Crystal, Space group, System, Theory, Result
Ga3As2Sb, P31m, "(10-10) surface, 6.2 Å film", HISS, theoretical direct band gap 1.912 eV
RuCo2CuAl4, "R-3m, no. 166", "neutral missing Al atom (next to 4 Co, 3 Cu and 1 Ru), 32-atom cell", HSEsol, electronic density of states near the Fermi level (within about 0.4 eV) 0.389 states/eV per atom